First-principles data

crystal  space group  case  method  surface energy [J/m²]
NiAs-type NiBi  P63/mmc  (10-10) surface, 3.6 Å film  LDA  1.04